According to TM, a (11-20) surface slab of RbMgCrBr6 (around 10 Å in thickness) has a largest local magnetic moment (spin contribution) of 2.897 μB.
According to BEEF-vdW, the (110) face of tetragonal Hf3ZrRh2 in #123 (9.2 Å thick film) (remark: doubtful: it includes the strain energy of another functional's geometry) has a specific surface energy of 1.72 J/m^2.
At the HISS level, orthorhombic HfBi3 in #63 shows a cell volume per atom of 27.5 Å³/atom.
At the r2SCAN level, the (10-10) face of hexagonal Mg3RuPd2Sn3 in #189 (13.1 Å thick film) shows a D(E) averaged from about 0.2 eV below to about 0.2 eV above EF of 0.532 states/eV per atom.
At the r2SCAN-L level, orthorhombic Ag2SbTe2Se in #36 shows a theoretical energy gap of 0.00 eV.
According to LDA, the (001) surface of Ba3Ag4Sn2 in C2/m (9.3 Å film) (remark: doubtful: it includes the strain energy of another functional's geometry) has a specific surface energy of 0.55 J/m^2.
According to EAM (force field), the (101) face of tetragonal Ta4PtNi in #124 (3.9 Å thick film) has a specific surface energy of 2.15 J/m^2.
According to HSE06, the (110) surface of CdSn4Te5 in I4 (20.9 Å film) has a theoretical energy gap of 0.26 eV.
According to r2SCAN+SOC, monoclinic La2Ru2Ir2AsP3 in #5 has an E_form of -1.06 eV per atom.
According to PBEsol, the (100) face of orthorhombic BaYNO in #29 (10.7 Å thick film) has an electron affinity χ of 1.47 eV.
At the MS2 level, Bi substituting for Sn in SnSeTe in Pnma (1 in 8) shows a D(E) averaged from about 0.4 eV below to about 0.4 eV above EF of 0.260 states/eV per atom.
At the MACE-MPA-0 (machine-learned potential) level, a neutral missing Ga atom in monoclinic MgZnGa in #12 (24-atom host supercell, chemical potentials taken from the elemental phases) (remark: doubtful: a label or description may not fit the structure that was computed) shows an E_form of 0.41 eV.
According to r2SCAN, monoclinic La5PbSiO12 in #5 has a cell volume per atom of 15.4 Å³/atom.
At the r2SCAN level, a neutral missing C atom in diyttrium carbide electride in #166 (36-atom host supercell, C-rich regime) shows an E_form of 1.68 eV.
At the HSE06 level, orthorhombic In2GaAl2As5 in #44 shows a cell volume per atom of 25.0 Å³/atom.
At the HSE06 level, the (010) face of monoclinic Sr3Au4Al2 in #12 (6.9 Å thick film) shows a D(E) averaged from about 0.2 eV below to about 0.2 eV above EF of 0.414 states/eV per atom.
According to PBEsol, Mn substituting for Rh in KRhTe2 in R-3m (1 in 7) has a total spin moment ms of the cell of 4 μB and a largest local magnetic moment (spin contribution) of 3.745 μB.
At the PBEsol level, Ge substituting for Sn in La3RhAl3Sn2 in P31m (1 in 6) shows a D(E) averaged from about 0.4 eV below to about 0.4 eV above EF of 0.479 states/eV per atom.
According to PET-OMat-S (machine-learned potential), tetragonal Zr4NiGa in #124 has a lowest ω_opt(Γ) (< 0 if imaginary) of 87.43 1/cm.
According to PBEsol, Sr substituting for Ba (6-fold site) in tetragonal Ba2Ca2PBiO in #107 (1 out of 10) has a substitutional energy of -0.03 eV.
According to r2SCAN, monoclinic ZrMnIn3 in #10 (remark: not the ground state) has a density of 7.690 g/cc, a mean nearest-neighbour (NN) spacing of 2.997 Å, a unit cell dimension a of 6.957 Å, a b of 4.350 Å, a lattice parameter c of 7.008 Å and a β (conventional cell) of 92.23 deg.
At the r2SCAN level, monoclinic Hg4BeSTe4 in #8 shows a cell volume per atom of 30.9 Å³/atom.
At the PBEsol level, Bi substituting for Ni (site 1 of 2) in BaNi4O8 in R-3m (6.25% Bi) shows a D(E) averaged from about 0.4 eV below to about 0.4 eV above EF of 0.462 states/eV per atom, a spin polarization near EF of 46.19 %, a total spin moment ms of the cell of 8.994 μB and a largest local magnetic moment (spin contribution) of 0.681 μB.
According to HSE06, tetragonal Ti4NiAg in #123 has a theoretical energy gap of 0.00 eV.
At the HSE06 level, I substituting for Te (next to 6 Li and 3 Na) in hexagonal NaLiTe in #189 (1 out of 9) shows a theoretical widest gap in the density of states around EF of 2.269 eV and a largest local magnetic moment (spin contribution) of 0.027 μB.
According to HSE06, P substituting for N (next to 5 Sc and 1 Ti) in Sc2TiN3 in I4/mmm (1 in 15) has a D(E) averaged from about 0.4 eV below to about 0.4 eV above EF of 0.177 states/eV per atom.
At the HSE06+D3 level, monoclinic LiH3NI in #4 shows a theoretical widest gap in the density of states around EF of 5.221 eV and a theoretical E_LUMO − E_HOMO of 5.221 eV.
According to HSE06, vanadium substituting for Ta in cubic Au3TaSe4 in #215 (1 out of 4) has a theoretical widest gap in the density of states around EF of 1.281 eV and a theoretical E_LUMO − E_HOMO of 1.281 eV.
At the MACE-MPA-0 (machine-learned potential) level, monoclinic Y2Cu2Ga in #15 shows an E_form of -0.41 eV per atom.
According to r2SCAN, trigonal RuRh7Pt4 in #164 has an E_form of -0.01 eV per atom.
At the r2SCAN+D4 level, the (010) face of monoclinic InGa3N3As in #8 (7.0 Å thick film) shows a theoretical energy gap of 0.96 eV.
According to PBEsol+DMFT, the (100) face of orthorhombic La2Cu2O5 in #55 (5.4 Å thick film) has a largest screened d-shell local moment in the paramagnetic phase of 0.186 μB, a largest instantaneous d-shell magnetic moment of 0.922 μB and a quasiparticle mass enhancement of 1.240.